Computed values

[r2SCAN] Cu (Fm-3m), H-O pair (interstitial H and interstitial O), 108-site supercell, 2.64 Å apart, sharing 2 host neighbours, H beside 6 Cu, O beside 6 Cu (remark: not checked against measurements): E_bind (> 0 attractive, < 0 repulsive) = 0.043 eV